First-principles data

(110) NiPt5Fe4 surface [P4/mmm, #123], 7.6 Å film / PBEsol / WF: 5.13 eV
AlNi8RhLa2 [Cmmm, #65], neutral Ni-site vacancy (VNi) (next to 1 Al, 3 La, 7 Ni and 1 Rh), 36-atom cell / PBEsol / mean density of states in a window of roughly ±0.4 eV centred on EF: 1.032 states/eV per atom
(101) NiTi2 surface [I4/mcm, #140], 13.2 Å film / r²SCAN / average nearest-neighbour interatomic distance: 2.478 Å / separation of the film's two opposite outermost atomic planes: 11.86 Å / shortest interatomic distance: 2.390 Å
(100) NbTa2Ge2 surface [P4/mbm, #127], 3.4 Å film / r²SCAN / computed E_gap: 0.00 eV
La8As3Se5 [R-3m], Br substituting for Se (site 1 of 3), 1 in 10 / LDA / mean density of states in a window of roughly ±0.4 eV centred on EF: 0.445 states/eV per atom
titanium disulfide [R3m, #160], 2D sheet, 1 layer / rev-vdW-DF2 / ionization potential (IP): 6.95 eV
Ni2AuAgSn4 [C2/m], (010) surface, 10.2 Å film / PET-OMat-S (machine-learned potential) / specific surface energy: 0.79 J/m^2
YCuSi [P63/mmc] / HSE06 / computed E_gap: 0.00 eV
α-CaB2H8 [Fddd, #70], neutral H-site vacancy (VH) (site 1 of 2), 44-atom cell / PBEsol (remark: doubtful: two programs disagree under PBEsol) / largest on-site spin moment: 0.312 μ_B
Sb2SSeTe [P1, #1], neutral Se-site vacancy (VSe) (site 1 of 3), 30-atom cell / r2SCAN+D3(BJ) / mean radial shift ⟨Δr⟩ of the defect's first neighbours (negative if inward): -0.252 Å / greatest distance moved by any host atom: 0.809 Å
Mn3V4GdO12 [Im-3, #204] / TM / mean density of states in a window of roughly ±0.4 eV centred on EF: 0.581 states/eV per atom / spin polarisation in the vicinity of the Fermi level: 27.75 % / largest on-site spin moment: 6.804 μ_B
TiPtNiZn [I-4m2], Hf substituting for Ti, 1 in 8 / HSE06 / substitution energy: -0.01 eV
(11-20) RuFrF6 surface [R-3m, #166], 8.1 Å film / HSE06 / average nearest-neighbour interatomic distance: 2.022 Å / separation of the film's two opposite outermost atomic planes: 6.792 Å / shortest interatomic distance: 1.840 Å
Zn3Cd2SSe4 [C2, #5], neutral Se-site vacancy (VSe) (next to 1 Cd and 3 Zn), 40-atom cell / HSE06 / mean radial shift ⟨Δr⟩ of the defect's first neighbours (negative if inward): -0.107 Å / greatest distance moved by any host atom: 0.913 Å
AlSiO3, thin film exposing the (10-10) face, about 8 Å thick (on the ordered crystal's own axes), with Te for the outermost O / HSE06 / computed E_gap: 1.35 eV
Ga5N3P2 [R3m], neutral P-on-Ga antisite (site 3 of 5), 30-atom cell / PBEsol (remark: doubtful: the cell's symmetry or starting geometry may have kept it from a lower structure) / mean density of states in a window of roughly ±0.4 eV centred on EF: 0.148 states/eV per atom
(100) CdRb2Cl2Br2 surface [I4/mmm, #139], 10.4 Å film / HSE06 / average nearest-neighbour interatomic distance: 2.856 Å / separation of the film's two opposite outermost atomic planes: 8.250 Å / shortest interatomic distance: 2.582 Å
Zn3Rh2Y [P6/mmm, #191], neutral Rh-site vacancy (VRh), 36-atom cell / r2SCAN+rVV10+SOC / mean density of states in a window of roughly ±0.4 eV centred on EF: 0.551 states/eV per atom
Ta3HfN6 [P2_1/m, #11], neutral Ta-site vacancy (VTa) (site 3 of 3), 40-atom cell, from the pure elements / PBEsol / formation enthalpy: 7.19 eV
Ni2Co3Fe5 [C2/m, #12] / MACE-MPA-0 (machine-learned potential) / ΔEf: 0.00 eV atom⁻¹
(11-20) Al2CuNi2 surface [P3m1, #156], 5.9 Å film / r²SCAN / average nearest-neighbour interatomic distance: 2.372 Å / separation of the film's two opposite outermost atomic planes: 4.017 Å / shortest interatomic distance: 2.312 Å
MoSc6O12 [R-3, #148], Sn on the Sc site (SnSc), 1 in 18 / r2SCAN+rVV10 / total spin moment ms of the cell: 1 μ_B / largest on-site spin moment: 0.571 μ_B
Si7C3 [Cm, #8], Sb on the Si site (SbSi) (site 4 of 7), 1 in 21 / r²SCAN / substitution energy: 1.59 eV
TaMoRu3Pt3 [P-6m2], Ag substituting for Ru, 1 in 9 / SCAN+rVV10 / mean density of states in a window of roughly ±0.4 eV centred on EF: 0.571 states/eV per atom